Q: What does PBEsol give for Ru at the Σ11 (113)[1-10] symmetric tilt grain boundary in fcc Ir (1.17 solute atoms per nm²) (remark: the same calculation in r2SCAN missed its lab check; the solute's site lies off the boundary plane)?
A: The segregation energy from its most stable site in bulk Ir (negative if bound) (most stable site) is -0.01 eV.

Task: estimate the LAK on r2SCAN geometries result for an O atom (neighbours Zn at 1.96 Å (which has 3 O), Zn at 2.01 Å (3 O), Zn at 2.03 Å (4 O), Zn at 2.20 Å (4 O); 2.89 Å from the defect) at an O vacancy (charge +1; the missing O was bonded to 4 Zn; nearest metals Zn at 1.6 Å, Zn at 2.1 Å, Zn at 2.7 Å, Zn at 2.7 Å and Ga at 3.2 Å) in amorphous gallium zinc oxide with an atomic Ga:Zn ratio of 1:5 (remark: not checked against measurements; a learned potential made the glass; this form is never the stable one in HSE06).
Answer: isotropic ¹⁷O hyperfine coupling -66.0 MHz, principal ¹⁷O hyperfine value (smallest in size) -56.5 MHz, principal ¹⁷O hyperfine value (middle in size) -56.6 MHz and principal ¹⁷O hyperfine value (largest in size) -85.0 MHz

Q: What does r2SCAN with semicore states give for a Zn atom (bonded to 4 O at 1.87 to 2.12 Å) in amorphous In-Ga-Zn-O (In:Ga:Zn = 1:1:2) (non-defective cell, melt-quench realization 6) (remark: such values missed their lab check; a learned potential made the glass)?
A: The quadrupole coupling C_Q of ⁶⁷Zn is 26.9 MHz.

Q: What does rev-vdW-DF2 give for the surface reaction CH3NC* + O* ⟶ CH2NC* + OH* on the W(110) slab (remark: this method missed its lab check)?
A: The activation barrier from the separately adsorbed reactants is 1.78 eV.

Task: estimate the TASK on r2SCAN geometries result for Ga-substituted 3C-SiC (F-43m) at a doping level of 1.8×10²¹ atoms/cm³ (3.7% of C lattice positions) (neutral dopants arranged periodically, fixed undoped r2SCAN cell, without spin-orbit interaction) (remark: not checked against measurements; one dopant per cell can't show mixed charge states).
Answer: number of free carriers per dopant in the host's bands 0.00

Q: What does rev-vdW-DF2//r2SCAN+rVV10 give for the reaction O(surface) + F2(g) → 2 F(surface) + 1/2 O2(g) on reorganized amorphous Al2O3 surface with F after removal of 5.4 O/nm² and addition of 2 F in place of each (surface area of 1.11 nm² per cell) (remark: not checked against measurements; a rebuilt layer, which a real surface needn't reach; one patch of a glass that a learned potential made)?
A: The mean reaction energy (from zero up to this coverage) is -4.30 eV.

Q: What does RPBE + dilute-defect thermodynamics give for Pd on Si's site in Pd2Si (P-62m) (the 1b Si site) (remark: not checked against measurements; the crystal distorts easily, so it may depend on the cell; a host atom left its site as it relaxed; may depend on the cell's size)?
A: The effective formation energy at low temperature (stoichiometric crystal) is 3.00 eV.

Q: What does B2GP-PLYP-D3(BJ)//ωB97X-D3(BJ) give for gaseous OsBr4 (name: osmium tetrabromide) (remark: a ground state's spin is unsure)?
A: The electronic energy of the quintet relative to the singlet is 0.20 eV and the electronic energy of the triplet relative to the singlet is 0.32 eV.

Q: What does harmonic transition-state theory on RPBE//rev-vdW-DF2 give for Ta(HF)(NH)* → Ta(NH)* + HF* on the N-terminated ε-TaN(10-11) surface (remark: the barrier may be far too high, as the path may not begin at the reactant's lowest pose; only an estimate, as no saddle converged; a reactant or product has no intact minimum; further bonds break past the saddle)?
A: The log10 of the forward rate constant in s⁻¹ (200 °C) is 8.6, the log10 of the forward rate constant in s⁻¹ (300 °C) is 9.5 and the log10 of the forward rate constant in s⁻¹ (400 °C) is 10.2.

Task: estimate the scalar-relativistic CCSD(T) result for an isolated pair of neutral Be and Tc atoms (lowest electronic state found, head-on collision, by centre-of-mass energy) (remark: not checked against measurements).
Answer: distance of closest approach (at 1 eV) 1.623 Å, distance of closest approach (at 3 eV) 1.472 Å, distance of closest approach (at 10 eV) 1.237 Å, distance of closest approach (at 30 eV) 1.005 Å, distance of closest approach (at 100 eV) 0.759 Å and distance of closest approach (at 300 eV) 0.544 Å

Q: What does PW6B95-D3(BJ)//ωB97X-D3(BJ) give for the gas-phase ligand exchange Rh(CH2CHCH2)3 + SiH3N(CH3)2 → Rh(CH2CHCH2)2(N(CH3)2) + SiH3CH2CHCH2 (remark: not checked against measurements)?
A: The transition-state enthalpy at 298 K (relative to the separated reactants, singlet path, step 1 of 2) is 109.3 kJ/mol.

Task: estimate the scalar-relativistic r2SCAN result for a two-atom system of uncharged Se and Bi in free space (lowest electronic state found, relative to the separated-atom limit) (remark: not checked against measurements; lacks spin-orbit coupling, which matters here).
Answer: interaction energy (1.1 Å apart) 159.9 eV, interaction energy (1.2 Å apart) 104.3 eV, interaction energy (1.3 Å apart) 68.68 eV, interaction energy (1.4 Å apart) 45.15 eV, interaction energy (1.5 Å apart) 29.23 eV and interaction energy (1.6 Å apart) 18.31 eV

Task: estimate the rev-vdW-DF2 result for the reaction SiFCH3* → CH3* + SiF* on Si-terminated Mo3Si(110) (remark: this method missed its lab check).
Answer: activation barrier from the adsorbed reactant 1.03 eV

Q: What does RPBE//rev-vdW-DF2 give for Al(N(CH3)2)2Cl* → Al(N(CH3)2)Cl* + N(CH3)2* on the Al-terminated γ-TiAl(110) surface (remark: this method puts whole depositions too far uphill)?
A: The reaction energy (each species adsorbed separately) is 0.03 eV.

Q: What does HSE06+D3(BJ)//r2SCAN+rVV10 give for a single W adatom on Si(111), with one H on each top Si atom (including any reaction with the surface) (remark: the same calculation in r2SCAN+rVV10 missed its lab check; it reacts with the surface, and a lower structure may well be missing)?
A: The binding energy against the free atom (positive if bound) is 4.61 eV.

Q: What does ωB97X-D3(BJ) give for gaseous In(allyl)⁻ (doublet, anion of: (allyl)indium)?
A: The zero-point energy is 1.835 eV.

Task: estimate the DD-r2SCAN result for S on N's site in β-Si3N4 (P63/m) (on the N site with 3 Si neighbours at a mean 1.74 Å, net spin 1 μB at charge -2 and 0 μB at charge -3, in a metastable form at charge -2) (remark: it has rearranged away from the named sites; one charge is never the lowest (negative U)).
Answer: mass-weighted displacement ΔQ between the charge states (-2/-3) 4.25 amu^½ Å and largest displacement of an atom between the charge states (-2/-3) 0.57 Å

Task: estimate the transition-state theory on optB88-vdW//r2SCAN+rVV10 result for the reaction [C2F3O2]* + Ru(tmm)(CO)3 → [C2F3O2]Ru(tmm)(CO)2* + CO (Ru(tmm)(CO)3 = tricarbonyl(trimethylenemethane)ruthenium) at a full inhibitor layer of CF3COOH (bound by CF3COOH → C2O2F3* + ½ H2; 5.6 per nm²) on clean TiN(100) surface (10 Pa gas pressure, 1.78 nm² cell) (remark: not checked against measurements; from a constrained structure, not a true saddle; its electronic state is in doubt; the final products' energy is unknown; with estimated vibrations).
Answer: log10 of the net rate per site in s⁻¹, ignoring competing reactions (150 °C) -90.9, log10 of the net rate per site in s⁻¹, ignoring competing reactions (250 °C) -74.0 and log10 of the net rate per site in s⁻¹, ignoring competing reactions (350 °C) -62.5

Q: What does RPBE ΔSCF on r2SCAN+rVV10 geometries give for a C atom (bonded to O and 2 C; one of 4 alike) of gaseous bis(acetylacetonato)nickel (Ni(acac)2) (isolated gas-phase molecule) (remark: its lab check passed, but lacked some of these elements)?
A: The core-level C 1s binding energy (from the vacuum level, calibrated to one measured line) is 291.61 eV and the core-level C 1s binding-energy shift (relative to C bonded to 4 H in gaseous CH4) is 0.76 eV.

Q: What does RPBE//r2SCAN+rVV10 give for the etch step (*O)3SiF + HF(g) → (*O)2SiF2 + *OH (HF breaking the Si-O back bond) on a-SiO2 with a free-OH surface coverage of 1.4 groups/nm² (1.45 nm² slab cell, reaction at the Si with starting bonds of 1.58 Å to F and 1.62, 1.64 and 1.66 Å to O, of which the 1.66 Å one is cleaved) (remark: not checked against measurements; one patch of a glass that a learned potential made; one site of one small amorphous model; the surface is metastable, as it has a lower form)?
A: The adsorption energy before reaction (negative if bound) is -0.14 eV, the reaction energy (from the separated reactants to the product) is -1.33 eV and the reaction energy (from the separated reactants to the product, at the best site found) is -1.38 eV.

Task: estimate the transition-state theory on CCSD(T)//PBE0-D3(BJ) result for the gas-phase reaction WHF5 → WF4 + HF (remark: not checked against measurements).
Answer: log10 of the high-pressure rate constant in s⁻¹ (200 °C) -1.8, log10 of the high-pressure rate constant in s⁻¹ (300 °C) 1.0 and log10 of the high-pressure rate constant in s⁻¹ (400 °C) 2.9

Q: What does LDA on r2SCAN+rVV10 geometries give for (0001)-oriented wurtzite Al0.67Sc0.33N between shorted (111)-oriented platinum electrodes (8 cation planes thick, ordered alloy with zigzag chains of the rarer cation, fcc Pt strained to fit the film, abrupt single-domain model, with 1/3 N added for each outermost cation at its top interface, polarized toward the top interface) (remark: not checked against measurements; includes any change in the interface's reconstruction)?
A: The energy change from the stoichiometric interface (relative to N2 at 0 K, uncorrected) is -0.18 eV per N added.

Task: estimate the r2SCAN with half a core hole result for the O atom (of those within 4 Å) whose 1s level changes most at an O vacancy (charge +2) in amorphous In-Ga-Zn-O (In:Ga:Zn = 1:1:4) (remark: such values missed their lab check; a learned potential made the glass; some sites include a lasting rearrangement of the glass).
Answer: centroid of the O K-edge absorption (over 528 to 548 eV, with 1 eV broadening, calibrated to ZnO's measured peak, mean over 16 sites) 538.65 eV, centroid of the O K-edge absorption (over 528 to 548 eV, with 1 eV broadening, calibrated to ZnO's measured peak, lowest of 16 sites) 537.80 eV, centroid of the O K-edge absorption (over 528 to 548 eV, with 1 eV broadening, calibrated to ZnO's measured peak, highest of 16 sites) 539.13 eV, scatter (1σ) of the centroid of the O K-edge absorption (over 16 sites) 0.32 eV, centroid of the O K-edge absorption (over 528 to 548 eV, with 1 eV broadening, calibrated to ZnO's measured peak, mean over the 4 sites where it's bonded to 1 In, 1 Ga and 1 Zn) 538.70 eV and centroid of the O K-edge absorption (over 528 to 548 eV, with 1 eV broadening, calibrated to ZnO's measured peak, mean over the 3 sites where it's bonded to 4 Zn) 538.72 eV

Task: estimate the r2SCAN+rVV10 result for the reaction RuCp2 → C10H9Ru* + H* (by C-H scission; RuCp2 = bis(cyclopentadienyl)ruthenium) at a full inhibitor layer of pyridine (bound by pyridine → C5H4N* + ½ H2; 4.7 per nm²) on bare Cu(111) (1.48 nm² cell) (remark: not checked against measurements; from a constrained structure, not a true saddle; the inhibitors move aside, over an unknown barrier).
Answer: transition-state energy (relative to the separated reactants) 4.08 eV, activation barrier (from the adsorbed state) 4.68 eV and shift of the transition-state energy by the inhibitor (inhibited less uninhibited surface, each at its best site) 3.85 eV

Task: estimate the r2SCAN-D4//ωB97X-D3(BJ) result for the gas-phase reaction HfI4 + Si(OSiH3)3 → HfI3 + SiI(OSiH3)3 (second reactant: a molecular model of an E′ centre, which is a threefold Si with an unpaired electron; surface modeled: silica) (remark: not checked against measurements; strong spin-orbit coupling is left out).
Answer: reaction enthalpy at 298 K 16.2 kJ/mol

Q: What does CCSD(T)//ωB97X-D3(BJ) give for the vapor-phase elimination of atomic H from CH2Cl2 to give CHCl2 (remark: not checked against measurements)?
A: The bond dissociation energy at 0 K is 4.07 eV.

Q: What does LAK ΔSCF on r2SCAN geometries give for an O atom (neighbours Zn at 1.98 Å (which has 5 O), In at 2.05 Å (4 O), In at 2.13 Å (5 O); 2.74 Å from the defect) at interstitial H (charge -1; as H on metal; nearest metals Zn at 1.7 Å, In at 1.9 Å, Ga at 2.9 Å, In at 3.1 Å and Ga at 3.5 Å) in melt-quenched amorphous InGaZnO4 (quench rate 270 K/ps) (remark: not checked against measurements; a learned potential made the glass; usually not the lowest form at this charge; includes a lasting rearrangement of the glass; without the cell's charged background, about 0.2 eV higher per unit of positive charge)?
A: The core-level O 1s binding-energy shift (relative to its element's mean in the defect-free film) is -1.10 eV.

Task: estimate the PBEsol result for a N-for-P substitution paired with a P vacancy defect in indium monophosphide (in the lowest-energy configuration along its migration path) (remark: a rival form or path lies close; the same calculation in r2SCAN missed its lab check).
Answer: relaxation volume (charge +1, Fermi level at the valence band top) -34.4 Å³ and relaxation volume (charge +1, Fermi level at the conduction band bottom) -21.5 Å³

Task: estimate the r2SCAN on PBEsol geometries result for randomly distributed substitutional Cl on N sites in dimolybdenum nitride (I41/amd, tetragonal) (3.1 defects per 100 lattice sites, i.e. 9% of the N sublattice) (remark: the perfect host distorts too; even the perfect host changes shape in PBEsol, so it may not keep this structure; not fully relaxed).
Answer: density of states at the Fermi level 0.57 states/(eV atom)

Task: estimate the B2GP-PLYP-D3(BJ)//ωB97X-D3(BJ) result for the gas-phase dissociative electron attachment e⁻ + Cu(CNMe) → Cu + CNMe⁻ (as loosely held pieces) (CNMe: methyl isocyanide) (remark: not checked against measurements).
Answer: thermochemical threshold energy at 0 K 0.96 eV

Task: estimate the r²SCAN result for O at an interstitial site in gallium monoarsenide (zero net charge) (remark: rough, as an atom is too loosely held to be harmonic; its structure depends on the supercell's size).
Answer: on-site force constant of O (softest direction) 0.4 eV/Å², on-site force constant of O (intermediate direction) 6.3 eV/Å² and on-site force constant of O (stiffest direction) 39.7 eV/Å²

Q: What does B2GP-PLYP-D3(BJ)//ωB97X-D3(BJ) give for the gas-phase ion-pair formation e⁻ + Ti(NMe2)3 → Ti(NMe2)2⁺ + NMe2⁻ + e⁻ (remark: not checked against measurements)?
A: The thermochemical threshold energy at 0 K is 8.86 eV.